Simulation summary

compound & space group & method & remark & energy of mixing from BaSrGeS4 and BaSrPbS4 in the P21/m structure [meV/atom] \\
\hline
Ba$_{2}$Sr$_{2}$PbGeS$_{8}$ & Pm, monoclinic & DFT (r2SCAN) & doubtful: the cell and its end members may not have kept one structure & 9.853 \\